{"formula": "NiPdCuSn", "sg": "F-43m", "xc": "r2SCAN", "Bader volume averaged over Ni sites [Å³]": 12.7, "Bader volume averaged over Pd sites [Å³]": 16.5, "Bader volume averaged over Cu sites [Å³]": 11.8, "Bader volume averaged over Sn sites [Å³]": 16.0}
{"formula": "potassium silver tin selenide K2Ag2SnSe4", "sg": "P2/c, monoclinic", "xc": "r²SCAN+rVV10", "calculated minimum vertical band gap in the presence of SOC [eV]": 1.23}
{"formula": "Mg-Sn compound Mg4Sn3", "sg": "Immm, orthorhombic", "xc": "r2SCAN", "formation energy from the elements [eV atom⁻¹]": -0.09}
{"formula": "francium vanadium sulfide Fr2VS2", "sg": "Ibam, orthorhombic", "xc": "r²SCAN+rVV10", "calculated lowest direct bandgap [eV]": 0.58, "calculated E_g^SOC [eV]": 0.59}
{"formula": "magnesium iridium germanide Mg2IrGe2", "sg": "C2/m, monoclinic", "xc": "r2SCAN", "bulk modulus [GPa]": 92}
{"formula": "ScIr3Si7", "sg": "R-3c", "case": "193Ir Mössbauer spectrum", "xc": "r2SCAN", "chemical isomer shift of Ir relative to iridium metal [mm/s]": 0.54}
{"formula": "molybdenum chromium arsenide MoCrAs2", "sg": "Pmc2_1, orthorhombic", "xc": "r2SCAN", "shear elastic modulus [GPa]": 79.3, "E-modulus [GPa]": 192, "lateral contraction ratio ν": 0.21, "theoretical density [g cm⁻³]": 7.59, "bulk modulus of elasticity [GPa]": 110, "A^U": 0.63}
{"formula": "sodium cerium osmium hydride NaCeOsH6", "sg": "F-43m, cubic", "xc": "r2SCAN", "spin splitting between the valence band edges [eV]": 1.57, "absolute difference between majority- and minority-spin CBM energies [eV]": 0.49}